Calculated properties

compound, space group, case, theory, remark, quadrupole coupling eQVzz/h of ¹⁷O [MHz], net spin on the atom (in its Voronoi cell) [electrons]
α-aluminum oxide, -, "complex formed by magnesium substituting for aluminum and an interstitial copper atom, charge -1, spin 1/2, about C3 symmetry, nucleus: O with 4 Al at 1.92 to 2.05 Å and 1 Cu at 2.18 Å, 3.9 Å from the atom with the most spin, mean of 3 alike", r2SCAN on HSE06 geometries, this charge is never the stable one, 1.72, 0.005
monoclinic hafnia, P21/c, "complex formed by nitrogen substituting for oxygen and yttrium substituting for hafnium, charge +3, spin 1/2, on the O site with 3 Hf at a mean 2.08 Å, about C1 symmetry, nucleus: O with 1 N at 1.36 Å and 3 Hf at 2.26 to 2.36 Å, 1.36 Å from the atom with the most spin", r2SCAN on HSE06 geometries, -, -12.2, 0.115